When GeNb2O6 (Cc, No. 9) is calculated with r²SCAN (remark: signs depend on the cell's orientation), the ions' part of the Pockels coefficient (r13) is 7.03 pm/V, the ions' part of the Pockels coefficient (r53) is 6.75 pm/V, the ions' part of the Pockels coefficient (r11) is 5.96 pm/V, the ions' part of the Pockels coefficient (r51) is 4.91 pm/V, the ions' part of the Pockels coefficient (r62) is 3.32 pm/V and the ions' part of the Pockels coefficient (r42) is 2.37 pm/V.
We ran r2SCAN+rVV10 on InAl3Te4 (P63mc) and found that its mean on site force constant (In) is 125 N/m, its mean on site force constant (Al) is 126 N/m and its mean on site force constant (Te) is 106 N/m.
When calcium titanate (P4mm, No. 99) is calculated with r²SCAN (remark: has imaginary modes), the most imaginary phonon frequency is -154 cm-1, the highest phonon frequency is 881 cm-1 and the highest longitudinal phonon frequency at gamma is 854 cm-1.
We ran r²SCAN on SmPd2Ga2 (I4/mmm, No. 139) and found that its resistivity at 300 K (a) is 25 μΩ cm and its resistivity at 300 K (c) is 23 μΩ cm.
When InAlVF6 (P312, No. 149) is calculated with r2SCAN+U, the isochoric specific heat at 298 K is 0.601 J/(g K).
When PbICl (Pnma) is calculated with r2SCAN+rVV10 and r2SCAN, the strongest Raman line is 63 cm-1, the strongest Raman line percent of area is 44, the strongest Raman line efficiency is 1600 ×10⁻⁹ per cm per sr, the total Raman efficiency is 3600 ×10⁻⁹ per cm per sr and the mean electronic permittivity is 6.62.
When SiNF (Pmn21) is calculated with r2SCAN+rVV10 and r2SCAN (remark: signs depend on the cell's orientation), the piezoelectric strain coefficient (d15) is 0.3 pC/N, the piezoelectric strain coefficient (d24) is 0.7 pC/N, the piezoelectric strain coefficient (d31) is 0.2 pC/N, the piezoelectric strain coefficient (d32) is -2.7 pC/N and the piezoelectric strain coefficient (d33) is 1.1 pC/N.
When valence-band holes in SrCaGaGeN (P21/m, No. 11) is calculated with HSE06 + SOC, the Seebeck coefficient at 600 K (doping 1e+18 per cm³) is 399 μV/K, the Seebeck coefficient at 600 K (doping 1e+19 per cm³) is 310 μV/K and the Seebeck coefficient at 600 K (doping 1e+20 per cm³) is 142 μV/K.
We ran HSE06 + SOC on conduction-band electrons in MgHg2CdTe4 (I-42m, No. 121) and found that its Seebeck coefficient at 900 K (doping 1e+18 per cm³) is -330 μV/K and its Seebeck coefficient at 900 K (doping 1e+19 per cm³) is -158 μV/K.
We ran r2SCAN + SOC on conduction-band electrons in SrCaLaSbO6 (Pc, No. 7) and found that its Seebeck coefficient at 900 K (doping 1e+18 per cm³) is -608 μV/K, its Seebeck coefficient at 900 K (doping 1e+19 per cm³) is -410 μV/K, its Seebeck coefficient at 900 K (doping 1e+20 per cm³) is -225 μV/K and its Seebeck coefficient at 900 K (doping 1e+21 per cm³) is -91 μV/K.
When KTl2TaSe4 (I-42m, No. 121) is calculated with r2SCAN+rVV10 (remark: has imaginary modes), the most imaginary phonon frequency is -13 cm-1, the highest phonon frequency is 285 cm-1 and the highest longitudinal phonon frequency at gamma is 285 cm-1.
We ran HSE06 + SOC on holes in MgBe2Te3 (Cc) and found that its highest power factor over relaxation time (300 K) is 5.9 ×10¹⁰ W/(m K² s), its highest power factor over relaxation time (600 K) is 18 ×10¹⁰ W/(m K² s) and its highest power factor over relaxation time (900 K) is 32 ×10¹⁰ W/(m K² s).
When Sr2Al6O11 (Pnnm, No. 58) is calculated with r²SCAN, the percent change of axes for 1 percent of volume (a) is 0.26, the percent change of axes for 1 percent of volume (b) is 0.48 and the percent change of axes for 1 percent of volume (c) is 0.26.
We ran r2SCAN+U on gillespite-type BaCrSi4O10 and found that its vibrational free energy (50 K) is 90 meV/atom, its vibrational free energy (100 K) is 88 meV/atom, its vibrational free energy (200 K) is 79 meV/atom, its vibrational free energy (298 K) is 64 meV/atom, its vibrational free energy (600 K) is -16 meV/atom and its vibrational free energy (1000 K) is -172 meV/atom.
When LaYF6 (P42/m, No. 84) is calculated with r²SCAN, the strongest infrared line is 400 cm-1, the strongest infrared line's intensity is 1058 km/mol, the total infrared intensity is 2753 km/mol and the highest polar longitudinal frequency is 540 cm-1.
We ran HSE06 + SOC on electrons in Ba2PtHfO6 (Fm-3m) and found that its Seebeck coefficient at 600 K (doping 1e+18 per cm³) is -721 μV/K, its Seebeck coefficient at 600 K (doping 1e+19 per cm³) is -522 μV/K, its Seebeck coefficient at 600 K (doping 1e+20 per cm³) is -326 μV/K and its Seebeck coefficient at 600 K (doping 1e+21 per cm³) is -143 μV/K.
When conduction-band electrons in Ba2Sr2As2O (I4/mmm, No. 139) is calculated with r2SCAN + SOC (remark: The undoped crystal's own electrons and holes change the coefficient by 10 μV/K or more up to 10¹⁸ per cm³ at 900 K, and the second set's often at heavier doping and lower temperature too. Those values hang on the gap, and on giving electrons and holes the same relaxation time. r2SCAN usually makes a gap too narrow. HSE06 gives these bands a gap of 1.07 eV), the Seebeck coefficient at 600 K (doping 1e+18 per cm³) is -444 μV/K, the Seebeck coefficient at 600 K (doping 1e+19 per cm³) is -251 μV/K and the Seebeck coefficient at 600 K (doping 1e+20 per cm³) is -97 μV/K.
When Ag3AuSe2 (I4132, No. 214) is calculated with r²SCAN, the band gap's slope at 300 K is -0.25 meV/K, the band gap's zero point shift is -36 meV, the band gap's shift at 300 K is -97 meV, the band gap's change from 0 to 300 K is -61 meV and the mean electronic permittivity is 13.00.
We ran r²SCAN on titanite-type CaAlTaO5 and found that its electronic permittivity is 3.66, its ionic permittivity is 23.7, its refractive index is 1.91, its birefringence is 0.065, its reflectance below the gap is 0.098 and its electronic polarisability is 11.3 Å³ per formula unit.
We ran r2SCAN+U on cerium oxychloride (P4/nmm, No. 129) (T/K = 600) and found that its median free path (heat carriers) is 4.8 nm, its median speed (heat carriers) is 2.5 km/s and its median lifetime (heat carriers) is 2.3 ps.
When Sr3CoON2 (P4/mmm, No. 123) is calculated with r2SCAN and HSE06, the electronic permittivity is 4.99, the ionic permittivity is 11.9, the refractive index is 2.23, the birefringence is 0.072, the reflectance below the gap is 0.146 and the electronic polarisability is 17.3 Å³ per formula unit.
We ran r2SCAN+rVV10 and r2SCAN on NaSrP (P-62m, No. 189) (remark: signs depend on the cell's orientation) and found that its piezoelectric stress coefficient (e11) is -0.13 C/m².
We ran r2SCAN+U and HSE06 on Ba2Ni7F18 (P-1) and found that its electronic permittivity is 2.44, its ionic permittivity is 4.46, its refractive index is 1.56, its birefringence is 0.020, its reflectance below the gap is 0.048 and its electronic polarisability is 25.8 Å³ per formula unit.
When magnesium metavanadate (Amm2, No. 38) is calculated with r²SCAN (remark: signs depend on the cell's orientation), the Pockels coefficient (r51) is 3.06 pm/V, the Pockels coefficient (r33) is 0.51 pm/V, the Pockels coefficient (r42) is -0.36 pm/V, the Pockels coefficient (r13) is -0.06 pm/V and the Pockels coefficient (r23) is 0.06 pm/V.